DFT results

Q: What does r2SCAN+rVV10 give for HfGeTe (P4/nmm)?
A: The interband ε2 (0.5 eV) is 47, the interband ε2 (0.75 eV) is 12, the interband ε2 (1 eV) is 6.5, the interband ε2 (1.25 eV) is 6.9, the interband ε2 (1.5 eV) is 7.4 and the interband ε2 (2 eV) is 7.7.

Task: estimate the DFT-r2SCAN result for orthorhombic Y$_{2}$ScB$_{6}$ (Pbam).
Answer: interband ε2 (3 eV) 11 and interband ε2 (5 eV) 7.8

Q: What does DFT-r2SCAN give for monoclinic MgRuZn$_{6}$ (C2/m)?
A: The interband ε2 (3 eV) is 24 and the interband ε2 (5 eV) is 7.0.

Task: estimate the DFT-r2SCAN result for orthorhombic Ca$_{2}$IrPtAl$_{4}$ (Amm2).
Answer: interband ε2 (3 eV) 9.5 and interband ε2 (5 eV) 5.0

Task: estimate the DFT-r2SCAN result for tetragonal Hf$_{3}$Ag$_{5}$ (P4/mmm).
Answer: interband ε2 (3 eV) 8.5 and interband ε2 (5 eV) 5.1

Task: estimate the DFT-r2SCAN result for orthorhombic Ca$_{3}$Mg$_{2}$Al$_{9}$ (Immm).
Answer: interband ε2 (3 eV) 16 and interband ε2 (5 eV) 3.5

Task: estimate the DFT-r2SCAN result for Pt5GaSn (P4/mmm).
Answer: interband ε2 (0.5 eV) 36, interband ε2 (0.75 eV) 24, interband ε2 (1 eV) 21, interband ε2 (1.25 eV) 29, interband ε2 (1.5 eV) 45 and interband ε2 (2 eV) 28

Task: estimate the DFT-r2SCAN result for orthorhombic Sr$_{6}$Zn$_{5}$Ga (Cmmm).
Answer: interband ε2 (0.5 eV) 67, interband ε2 (0.75 eV) 46, interband ε2 (1 eV) 21, interband ε2 (1.25 eV) 12, interband ε2 (1.5 eV) 10 and interband ε2 (2 eV) 12

Q: What does DFT-r2SCAN give for monoclinic RhIrB (P2$_{1}$/m)?
A: The interband ε2 (0.5 eV) is 73, the interband ε2 (0.75 eV) is 46, the interband ε2 (1 eV) is 35, the interband ε2 (1.25 eV) is 32, the interband ε2 (1.5 eV) is 29 and the interband ε2 (2 eV) is 22.

Task: estimate the DFT-r2SCAN result for hexagonal Ca$_{2}$ZrIr$_{3}$ (P6$_{3}$/mmc).
Answer: interband ε2 (3 eV) 14 and interband ε2 (5 eV) 7.7

Q: What does DFT-r2SCAN give for hexagonal LaNiP (P6$_{3}$/mmc)?
A: The interband ε2 (3 eV) is 9.8 and the interband ε2 (5 eV) is 7.7.

Task: estimate the DFT-r2SCAN result for ScNb2C2 (C2/c).
Answer: interband ε2 (0.5 eV) 53, interband ε2 (0.75 eV) 52, interband ε2 (1 eV) 37, interband ε2 (1.25 eV) 26, interband ε2 (1.5 eV) 21 and interband ε2 (2 eV) 15

Q: What does DFT-r2SCAN give for orthorhombic HfPt$_{6}$Cu$_{5}$ (Cmmm)?
A: The interband ε2 (0.5 eV) is 75, the interband ε2 (0.75 eV) is 44, the interband ε2 (1 eV) is 37, the interband ε2 (1.25 eV) is 28, the interband ε2 (1.5 eV) is 25 and the interband ε2 (2 eV) is 18.

Q: What does DFT-r2SCAN give for tetragonal CaNiRhAs$_{2}$ (I$\bar{4}$m2)?
A: The interband ε2 (3 eV) is 8.9 and the interband ε2 (5 eV) is 5.9.

Task: estimate the DFT-r2SCAN result for tetragonal EuRu$_{2}$As$_{2}$ (I4/mmm).
Answer: interband ε2 (3 eV) 10 and interband ε2 (5 eV) 8.3

Task: estimate the DFT-r2SCAN result for cubic Ca$_{2}$Rh (Fm$\bar{3}$m).
Answer: interband ε2 (0.5 eV) 0.07, interband ε2 (0.75 eV) 1.4, interband ε2 (1 eV) 6.1, interband ε2 (1.25 eV) 13, interband ε2 (1.5 eV) 31 and interband ε2 (2 eV) 15

Q: What does DFT-r2SCAN give for tetragonal SrCu$_{9}$Ga$_{4}$ (I4/mcm)?
A: The interband ε2 (0.5 eV) is 142, the interband ε2 (0.75 eV) is 66, the interband ε2 (1 eV) is 39, the interband ε2 (1.25 eV) is 22, the interband ε2 (1.5 eV) is 12 and the interband ε2 (2 eV) is 14.

Task: estimate the DFT-r2SCAN result for orthorhombic Ca$_{3}$Ru$_{2}$Ge$_{7}$ (Cmmm).
Answer: interband ε2 (3 eV) 13 and interband ε2 (5 eV) 8.5

Task: estimate the DFT-r2SCAN result for monoclinic Ca$_{2}$AlSi (P2$_{1}$/m).
Answer: interband ε2 (0.5 eV) 4.5, interband ε2 (0.75 eV) 5.3, interband ε2 (1 eV) 9.8, interband ε2 (1.25 eV) 11, interband ε2 (1.5 eV) 16 and interband ε2 (2 eV) 16

Q: What does DFT-r2SCAN give for hexagonal PtAlO$_{2}$ (P6$_{3}$/mmc)?
A: The interband ε2 (0.5 eV) is 14, the interband ε2 (0.75 eV) is 9.7, the interband ε2 (1 eV) is 6.8, the interband ε2 (1.25 eV) is 4.9, the interband ε2 (1.5 eV) is 4.0 and the interband ε2 (2 eV) is 3.2.

Task: estimate the DFT-r2SCAN result for YPt2Zn4 (P42/mnm).
Answer: interband ε2 (0.5 eV) 64, interband ε2 (0.75 eV) 44, interband ε2 (1 eV) 38, interband ε2 (1.25 eV) 27, interband ε2 (1.5 eV) 24 and interband ε2 (2 eV) 17

Task: estimate the r2SCAN+rVV10 result for orthorhombic Ba$_{2}$GaBi$_{3}$ (Pmm2).
Answer: interband ε2 (0.5 eV) 21, interband ε2 (0.75 eV) 24, interband ε2 (1 eV) 19, interband ε2 (1.25 eV) 18, interband ε2 (1.5 eV) 17 and interband ε2 (2 eV) 15

Q: What does DFT-r2SCAN give for BaZnGa2 (R-3m)?
A: The interband ε2 (0.5 eV) is 37, the interband ε2 (0.75 eV) is 27, the interband ε2 (1 eV) is 23, the interband ε2 (1.25 eV) is 25, the interband ε2 (1.5 eV) is 21 and the interband ε2 (2 eV) is 13.

Q: What does DFT-r2SCAN give for cubic MnPd$_{6}$Cu (Fm$\bar{3}$m)?
A: The interband ε2 (3 eV) is 11 and the interband ε2 (5 eV) is 5.7.